Simulation summary

Within r2SCAN-D4//ωB97X-D3(BJ), dissociative electron attachment to gas-phase AsN producing As⁻ and N (parent molecule: arsenic mononitride) (remark: not checked against measurements) is found to have a thermochemical threshold energy at 0 K of 3.76 eV. Within r2SCAN on r2SCAN+rVV10 geometries, an O atom (in C4H10AlO4; bonded to O and Al) of the adsorbed product of the step O-AlMe(OiPr)* + O3 → O-Al(OiPr)(OOOMe)* (earlier: AlMe2(OiPr) monomer binds at O-H and loses Me as CH4) on (101) face of alpha-cristobalite SiO<sub>2</sub> carrying 4.9 hydroxyls per square nanometre as single silanols (coverage 0.61 per nm²) (remark: the product may have lower forms; less sure, as electrons probably drifted into a level that the hole pulls down) is found to have a Bader charge of O (with the core hole, counting its charge) of -0.36 e and an adsorbate's gain of Bader electrons with the core hole (which overstates the charge transfer) of 0.11. the third transition state for Si–O bond cleavage in Si(OH)<sub>2</sub>F-OSiH<sub>3</sub> (SiO<sub>2</sub> cluster model) by NH<sub>3</sub> in water (3 further explicit waters, etchant at 1 mol/L, associative path; at this point: 3 H transfers) was studied in ωB97M-V/SMD//B3LYP-D4, where its Si-O Wiberg bond order (bond to the leaving group) equals 0.50, its intrinsic atomic orbital charge on the central Si equals 1.84 e and its intrinsic atomic orbital charge on the leaving O equals -0.97 e. O vacancy near the amorphous HfO<sub>2</sub>/amorphous InGaZnO<sub>4</sub> interface (0.0 Å into the amorphous HfO2 from interface 1, at a site bonded to 2 Hf + 1 In + 1 Zn) was studied in HSE (remark: one site in one model; includes a wider rearrangement of the stack; not converged with the cell's size; a lower structure may be missing; this method missed its lab check), where its effective correlation energy U (charge +1) equals -1.45 eV.